Computed values

With WC, we obtain for a sheet of Sn2SSe an ionization energy of 4.2 eV.